Calculations on Au2In2SnBi [Cm] with r2SCAN+SOC yield a density of electronic states g(E) within roughly 0.4 eV on either side of the Fermi level of 0.394 states/eV per atom.

Calculations on a C dopant on a Sn site in Sn3Ge5 [P-43m] (8.33% C) with r2SCAN yield a density of electronic states g(E) within roughly 0.4 eV on either side of the Fermi level of 0.066 states/eV per atom.

Calculations on a neutral Sn interstitial in Mg6CoSn2 [P-62m] (27-atom cell) with v2-sregTM yield a density of electronic states g(E) within roughly 0.4 eV on either side of the Fermi level of 0.354 states/eV per atom, a spin polarization near the Fermi level of -6.37 %, a total spin moment per cell of 1.341 μ_B and a largest local magnetic moment (spin contribution) of 0.910 μ_B.

With r2SCAN, we obtain for a neutral Ba-site vacancy (site 1 of 2) in Ba3Sc2ZrO9 [P-3m1] (30-atom cell) a density of electronic states g(E) within roughly 0.4 eV on either side of the Fermi level of 0.953 states/eV per atom.